Calculated properties

compound	symmetry	system	theory	remark	energy relative to the P3m1 order with 14% unlike pairs [meV/atom]
Mo$_{2}$S$_{3}$Te	P$\bar{3}$m1, No. 164	P3m1 ordering, 5% unlike pairs	PET-OMAD-S (machine-learned potential)	doubtful: it includes the strain energy of another functional's geometry	7.076